{"formula": "a-SiO2 slab with 4.1 surface OH per nm²", "case": "reaction O-H* + Hf(NMe2)4 → O-Hf(NMe2)3* + HNMe2 (Hf(NMe2)4 = tetrakis(dimethylamido)hafnium) at a full inhibitor layer of methanesulfonic acid (bound by MeSO3H + OH* → CH3SO3* + H2O; 3.4 per nm²), less one molecule per cell,, lateral cell area 1.45 nm², under 10 Pa of gas", "xc": "transition-state theory on ωB97M-V//r2SCAN+rVV10", "remark": "not checked against measurements; an unconfirmed saddle; one patch of a glass that a learned potential made; the slab has a lower form; with estimated vibrations", "common logarithm of the rate coefficient for the reverse process (per second) at 250 °C": 9.5, "log10 of the probability of reaction per gas-surface collision at 250 °C": -1.9}
{"formula": "a-HfO2 slab with 6.7 surface OH per nm²", "case": "reaction C4H10O3P* + H2O → BuPO3H2 + OH* at a full inhibitor layer of butylphosphonic acid (bound by BuPO3H2 + OH* → PC4H10O3* + H2O; 3.3 per nm²), lateral cell area 1.19 nm², under 10 Pa of gas", "xc": "transition-state theory on HSE06-D3(BJ)//r2SCAN+rVV10", "remark": "r2SCAN+rVV10 missed its lab check on layers' densities and losses; one patch of a glass that a learned potential made; the saddle may be that of another motion", "common logarithm of the rate coefficient for the reverse process (per second) at 250 °C": 11.5, "log10 of the probability of reaction per gas-surface collision at 250 °C": -17.7}
{"formula": "a-Si3N4 surface bearing 4.3 NH2 groups and 4.3 NH groups per nm²", "case": "reaction Ru(PhEt)(Et-chd) → Ru(PhEt)* + Et-chd (Ru(PhEt)(Et-chd) = (1-ethyl-1,4-cyclohexadiene)(ethylbenzene)ruthenium), lateral cell area 1.16 nm², under 10 Pa of gas", "xc": "transition-state theory on HSE06-D3(BJ)//r2SCAN+rVV10", "remark": "r2SCAN+rVV10 missed its lab check on sticking probabilities; a lower path may exist; an approximate top, which may be no true saddle; its edge-sharing tetrahedra may be unusually reactive; one patch of a glass that a learned potential made; the slab has a lower form", "common logarithm of the rate coefficient for the reverse process (per second) at 250 °C": 11.2, "log10 of the probability of reaction per gas-surface collision at 250 °C": -12.2}
{"formula": "a-Al2O3 slab with 7.2 surface OH per nm²", "case": "reaction [C4H9O3P]H* + Mo(NtBu)2(NMe2)2 → [C4H9O3P]Mo(NtBu)2(NMe2)* + HNMe2 (Mo(NtBu)2(NMe2)2 = bis(tert-butylimido)bis(dimethylamido)molybdenum) at a full inhibitor layer of butylphosphonic acid (bound by BuPO3H2 + OH* → PC4H10O3* + H2O; 5.4 per nm²), lateral cell area 1.11 nm², under 10 Pa of gas", "xc": "transition-state theory on rev-vdW-DF2//r2SCAN+rVV10", "remark": "not checked against measurements; a chelated product may be lower; one patch of a glass that a learned potential made; the reference layer relaxed to a lower form; the slab has a lower form; with estimated vibrations", "common logarithm of the rate coefficient for the reverse process (per second) at 250 °C": 10.9, "Arrhenius activation energy for product desorption into the gas phase at 250 °C [eV]": 0.14, "log10 of the first-order rate constant for desorption of the gaseous product in s⁻¹ at 250 °C": 12.2}
{"formula": "clean TiN (100) facet", "case": "reaction InCp → In* + C5H5* (InCp = (cyclopentadienyl)indium), lateral cell area 1.16 nm², under 10 Pa of gas", "xc": "transition-state theory on optB88-vdW//r2SCAN+rVV10", "remark": "r2SCAN+rVV10 missed its lab check on sticking probabilities; a lower path may exist", "common logarithm of the rate coefficient for the reverse process (per second) at 250 °C": 5.1}
{"formula": "bare W(110) slab", "case": "reaction HfCl4 → HfCl3* + Cl* at a full inhibitor layer of 1-hexyne (bound by BuCCH → C6H9* + ½ H2; 5.4 per nm²), lateral cell area 1.48 nm², under 10 Pa of gas", "xc": "transition-state theory on optB88-vdW//r2SCAN+rVV10", "remark": "not checked against measurements; from a constrained structure, not a true saddle; other bonds change too; the inhibitors move aside, over an unknown barrier; the top may be a constrained point on the way into the layer; with estimated vibrations", "common logarithm of the rate coefficient for the reverse process (per second) at 250 °C": 11.2}
{"formula": "bare Ru(0001) slab", "case": "reaction Ru(EtCp)2 → C14H17Ru* + H* (by C-H scission; Ru(EtCp)2 = bis(ethylcyclopentadienyl)ruthenium) at a full inhibitor layer of benzenethiol (bound by PhSH → C6H5* + S* + ½ H2; 1.9 per nm²), less one molecule per cell,, lateral cell area 1.57 nm², under 10 Pa of gas", "xc": "transition-state theory on r2SCAN+rVV10", "remark": "not checked against measurements; an unconfirmed saddle; no path to this product was searched; the inhibitors move aside, over an unknown barrier; with estimated vibrations", "common logarithm of the rate coefficient for the reverse process (per second) at 250 °C": -0.1}
{"formula": "bare Mo(110) slab", "case": "reaction Hf(MeCp)2Me(OMe) → Hf(MeCp)2Me* + OMe* (Hf(MeCp)2Me(OMe) = methoxo(methyl)bis(methylcyclopentadienyl)hafnium), lateral cell area 1.12 nm², under 10 Pa of gas", "xc": "transition-state theory on rev-vdW-DF2//r2SCAN+rVV10", "remark": "this method missed its lab check on sticking probabilities; a higher saddle may lie on the way; crowded by its periodic images; other bonds change too", "common logarithm of the rate coefficient for the reverse process (per second) at 250 °C": 3.2}
{"formula": "bare Cu(111) slab", "case": "reaction [C6H4S]H* + RuO4 → [C6H4S]ORuO2(OH)* at a full inhibitor layer of benzenethiol (bound by PhSH → C6H5S* + ½ H2; 5.4 per nm²), lateral cell area 1.48 nm², under 10 Pa of gas", "xc": "transition-state theory on optB88-vdW//r2SCAN+rVV10", "remark": "not checked against measurements; with estimated vibrations", "common logarithm of the rate coefficient for the reverse process (per second) at 250 °C": -1.7, "log10 of the probability of reaction per gas-surface collision at 250 °C": -4.4}
{"formula": "Cu2O(100) with a bridging OH density of 5.6 nm⁻², as a model of the native oxide on Cu", "case": "reaction MoO2Br2 → MoO2Br* + Br* (with one of the surface's OH pulled off it and onto the Mo), lateral cell area 1.43 nm², under 10 Pa of gas", "xc": "transition-state theory on rev-vdW-DF2//r2SCAN+rVV10", "remark": "this method missed its lab check on sticking probabilities", "common logarithm of the rate coefficient for the reverse process (per second) at 250 °C": 3.6}
{"formula": "amorphous Ta2O5 with 4.7 OH per nm²", "case": "reaction O-H* + Mo(NMe2)4 → O-Mo(NMe2)3* + HNMe2 (with further changes of bonds; Mo(NMe2)4 = tetrakis(dimethylamido)molybdenum), 1.27 nm² cell, gas at 10 Pa", "xc": "transition-state theory on r2SCAN+rVV10", "remark": "this method missed its lab check on sticking probabilities; a spin crossing wasn't calculated; one patch of a glass that a learned potential made; other bonds change too; the path was followed in a higher electronic state; the slab has a lower form; with estimated vibrations", "common logarithm of the rate coefficient for the reverse process (per second) at 250 °C": -13.7}